First-principles data

According to r2SCAN+D3(BJ), Pd₄ZnGaP [#123] (remark: doubtful) has a density of states within about 0.2 eV of the Fermi energy of 0.551 states/eV per atom.
At the DFT-HSE06 level, PtZn₃ [#139] shows a density of states within about 0.2 eV of the Fermi energy of 0.178 states/eV per atom and an average Fermi velocity of 11.23 10⁵ m/s.
According to BEEF-vdW, NiPS [#156] has a density of states within about 0.2 eV of the Fermi energy of 0.354 states/eV per atom and an average Fermi velocity of 6.001 10⁵ m/s.
At the HISS level, Mg₃Rh₂PdIn₃ [#189] shows a density of states within about 0.2 eV of the Fermi energy of 0.324 states/eV per atom.
At the vdW-DF level, Ca₂ZrFeO₆ [#225] shows a density of states within about 0.2 eV of the Fermi energy of 0.384 states/eV per atom, a spin polarisation near the Fermi level of -100 % and a largest single-site spin moment (m_max) of 1.716 Bohr magnetons.
According to DFT-PBEsol, ordered TaSi₀.₅Ge₀.₅ [#10] has a density of states within about 0.2 eV of the Fermi energy of 0.415 states/eV per atom, an average Fermi velocity of 7.547 10⁵ m/s, a G_H of 80.82 GPa, an E_VRH of 211.4 GPa, an unscreened plasma energy averaged over polarisation directions of 6.838 eV and a mean ρ_0 × λ over crystal directions of 9.208 10⁻¹⁶ Ω m².
According to AM05, BaPt₂In₂ [#139] has a density of states within about 0.2 eV of the Fermi energy of 0.582 states/eV per atom.
At the SCAN level, Y₃RhIn₂Al₃ [#189] (remark: doubtful) shows a density of states within about 0.2 eV of the Fermi energy of 0.371 states/eV per atom.